DFT results

When the (001) surface plane of Nb2W5 [C2/m, no. 12] (10.5 Å thick layer) is calculated with PET-OMat-S (machine-learned potential), the specific surface energy is 3.24 J m⁻². When the (11-20) surface plane of Ba2ScTaS6 [R-3, no. 148] (7.1 Å thick layer) is calculated with PBE, the specific surface energy is 0.36 J m⁻². When the (100) surface plane of cuprostibite (dicopper antimonide) (4.0 Å thick layer) is calculated with vdW-DF2 (remark: doubtful: it includes the strain energy of another functional's geometry), the specific surface energy is 0.45 J m⁻². We ran PET-MAD-S 1.6 (machine-learned potential) on the (010) surface of Sc2InAlN4 [C2/m] (6.4 Å film) and found that its specific surface energy is 2.33 J m⁻². We ran PET-MAD-S 1.6 (machine-learned potential) on the (100) surface plane of Zr4TiC5 [C2/m, no. 12] (14.2 Å thick layer) and found that its specific surface energy is 3.86 J m⁻². When the (100) surface plane of CdZn2S3 [I-4m2, no. 119] (7.9 Å thick layer) is calculated with MACE-MPA-0 (machine-learned potential), the specific surface energy is 0.38 J m⁻². When the (010) surface plane of Cd3SSeTe [Cm, no. 8] (4.4 Å thick layer) is calculated with LDA (remark: doubtful: it includes the strain energy of another functional's geometry), the specific surface energy is 0.34 J m⁻². We ran PET-OMat-S (machine-learned potential) on the (0001) surface plane of Li2AgP [P63/mmc, no. 194] (15.2 Å thick layer) and found that its specific surface energy is 0.44 J m⁻². We ran CHGNet 0.3.0 (machine-learned potential) on the (100) surface plane of InGaP2 [Pmn21, no. 31] (6.0 Å thick layer) and found that its specific surface energy is 0.31 J m⁻². When the (010) surface plane of zirconium titanate [Pc, no. 7] (5.0 Å thick layer) is calculated with MACE-MPA-0 (machine-learned potential), the specific surface energy is 0.70 J m⁻². When the (11-20) surface plane of GaAl7 [R-3m, no. 166] (6.9 Å thick layer) is calculated with r²SCAN+D3(BJ)-ATM (remark: doubtful: it includes the strain energy of another functional's geometry), the specific surface energy is 1.15 J m⁻². We ran PBEsol on the (110) surface plane of B3 aluminum antimonide (13.1 Å thick layer) and found that its specific surface energy is 0.63 J m⁻². When the (100) surface plane of zirconia [Pca21, no. 29] (10.5 Å thick layer) is calculated with PBEsol, the specific surface energy is 1.41 J m⁻². As measured, ZrO2 (monoclinic, P21/c) has a mean surface energy of 2.9 J/m² (surface enthalpy, hydrated surface, averaged over facets, calorimetry on nanoparticles). When the (11-20) surface plane of Cd2MgSeTe2 [P3m1, no. 156] (6.8 Å thick layer) is calculated with PBEsol (remark: doubtful: it includes the strain energy of another functional's geometry), the specific surface energy is 0.39 J m⁻². We ran PET-MAD-S 1.6 (machine-learned potential) on the (100) surface plane of AgAl [P2/m, no. 10] (13.5 Å thick layer) and found that its specific surface energy is 1.05 J m⁻². When the (110) surface of L10 PdAu [P4/mmm] (6.0 Å film) is calculated with r²SCAN (remark: doubtful: it includes the strain energy of another functional's geometry), the specific surface energy is 1.44 J m⁻².